First-principles data

Si, C(i) center, charge 0, C2v symmetry, local vibrational mode: the 2nd highest of 2, mainly a stretch of Si-C / HSE06 at r2SCAN's lattice / vibrational wavenumber in the harmonic approximation using a cell with 64 sites and a single k point 958 cm-1
β-Si3N4, Mg(Si)-Mg(Si), charge -2, C1 symmetry, local vibrational mode: the highest of 2 found about its light atoms, mostly of atoms other than the defect's Mg / HSE06 at r2SCAN's lattice (remark: the defect has a further local mode, which wasn't calculated; further local modes may be missing) / ω_harm 1258 cm-1
low-cristobalite SiO2(101) (single-silanol coverage: 4.9 nm⁻²), band of the Si-O stretch of O bonded to Ru and Si (one mode per cell) at the reacting site after the step O-H* + Ru(EtCp)(dmpd) → O-Ru(EtCp)* + Hdmpd (dmpd = 2,4-dimethylpentadienyl), 1.6 nm² cell / PBEsol (remark: such values missed their lab check in r2SCAN+rVV10; the product may have lower forms) / harmonic vibrational wavenumber ν̃ 988 cm-1
4H-SiC, H(i)-P(C), 4H polytype, charge 0, Cs symmetry, local vibrational mode: the 3rd highest of 3 / r2SCAN / ω_harm 1340 cm-1 / harmonic frequency with the defect's H replaced by D 998 cm-1
gaseous SiHCl⁺, doublet, cation of: chlorosilylene / ωB97X-D3(BJ) / harmonic vibrational frequency of mode 1 of 3 (ascending order) 645 cm-1 / harmonic vibrational frequency of mode 2 of 3 (ascending order) 697 cm-1 / harmonic vibrational frequency of mode 3 of 3 (ascending order) 2110 cm-1
hydroxylated α-Al2O3(0001) surface with 15.3 bridging OH groups per nm², band of the bend of OH bonded to two Al and Mo (the 3rd highest in wavenumber of 4 such; one mode per cell) at the reacting site after the step O-H* + MoOCl4 → O-MoOCl3* + HCl, 1.4 nm² cell / PBEsol (remark: such values missed their lab check in r2SCAN+rVV10; the product may have lower forms) / harmonic vibrational wavenumber ν̃ 847 cm-1
diamond-cubic Ge [Fd-3m], interstitial F next to interstitial H, at the measured lattice, charge 0, C3v symmetry, local vibrational mode: the 3rd highest of 3, a bend or wag of H across its bonds to Ge and Ge, 2-fold degenerate / RPBE (remark: the structure may be metastable in r2SCAN) / vibrational wavenumber in the harmonic approximation using a cell with 64 sites and a single k point 347 cm-1
InGaZnO4 [P2/m], Si on Ga's site next to a vacancy of Ga, Ga and Zn ordered in rows, charge -2, C1 symmetry, local vibrational mode: the 2nd highest of 4 / RPBE at r2SCAN's lattice (remark: its lab check passed, but had no case like this) / ω_harm 844 cm-1
gaseous RuI2, name: ruthenium diiodide / ωB97X-D3(BJ) / harmonic vibrational frequency of mode 1 of 4 (ascending order) 31 cm-1 / harmonic vibrational frequency of mode 2 of 4 (ascending order) 31 cm-1 / harmonic vibrational frequency of mode 3 of 4 (ascending order) 168 cm-1 / harmonic vibrational frequency of mode 4 of 4 (ascending order) 292 cm-1
hydroxylated monoclinic HfO2(-111) with terminal and bridging OH densities of 2.3 and 2.3 nm⁻² respectively, band of the bend of OH bonded to two Hf (the higher in wavenumber of 2 such; one mode per cell) at the reacting site before the step OH* + CF3COOH → O2CCF3* + H2O, 1.3 nm² cell / r2SCAN+rVV10 (remark: such values missed their lab check in r2SCAN+rVV10) / harmonic vibrational wavenumber ν̃ 1088 cm-1 / harmonic vibrational frequency upon H-to-D isotopic substitution 789 cm-1
cubic Y2O3 [Ia-3, #206], Va(Y)-Al(Y), charge -3, C1 symmetry, further mode above the host's phonon bands: the 2nd highest of 2, largest on an O with 1 Al, 2 Y and 1 O as neighbours / r2SCAN / ω_harm 647 cm-1